Calculated properties

| Crystal | Symmetry | Functional | Number of 5p electrons per barium atom in filled states | Centre of gravity of the occupied Ba 5p states with respect to the Fermi energy [eV] | Number of 4d electrons per palladium atom in filled states | Centre of gravity of the occupied Pd 4d states with respect to the Fermi energy [eV] | Number of 3d electrons per zinc atom in filled states | Centre of gravity of the occupied Zn 3d states with respect to the Fermi energy [eV] |
|---|---|---|---|---|---|---|---|---|
| Ba1 Pd1 Zn1 | P213, cubic | DFT (r2SCAN) | 6.0 | -14.15 | 9.7 | -3.02 | 10 | -7.26 |